{"formula": "tetragonal AgIn3As2Se2", "sg": "P-4m2, no. 115", "xc": "DFT-PBEsol", "B_0 [GPa]": 55}